formula  system  functional  shortest Hf–O bond length [Å]  d$_{max}$(Hf–O) [Å]  r(Hf_surf–O_ads) [Å]
hydroxyl-covered monoclinic HfO$_{2}$($\bar{1}$11) with OH densities of 2.3 nm⁻² (terminal) and 2.3 nm⁻² (bridging)  surface Hf atom (bonded to 6 O, and to O of the adsorbate; 1.9 Å below the adsorbate-free surface's top heavy atom; one of 2 alike) beside intact adsorbed tricarbonyl(1,3-cyclohexadiene)ruthenium, coverage 0.76 × 10¹⁴ cm⁻²  r²SCAN+rVV10  2.00  2.24  2.54